A Si atom (bonded to 3 C and Cl) of intact adsorbed SiMe3Cl on clean monoclinic HfO2(001) surface (at a coverage of 0.95/nm²) was studied in PBEsol ΔSCF on r2SCAN+rVV10 geometries (remark: its lab check passed, but had no case like this; the surface is metastable, as it has a lower form; at best metastable, as a reacted form is lower; a bond of the surface opens), where its Si 2p3/2 core ionization energy (relative to the vacuum level of the surface with no adsorbate, calibrated using one experimental peak) equals 107.42 eV. Within PBEsol ΔSCF on r2SCAN+rVV10 geometries, a surface Si atom (bonded to Cl, Si and Ge, and to 2 O of the adsorbate; 1.3 Å below the adsorbate-free surface's top heavy atom) beside reacted H2O2 (split into 2 × OH (on Si)) on (100)-oriented Si0.5Ge0.5 in the 2×1 dimer reconstruction with one chemisorbed Cl at every dimer atom (at a coverage of 0.82/nm²) (remark: one random arrangement of the alloy; other products may be lower) is found to have a Si 2p3/2 core ionization energy (relative to the vacuum level of the surface with no adsorbate, calibrated using one experimental peak) of 106.90 eV and a Si 2p3/2 CLS relative to the substrate component of 1.54 eV.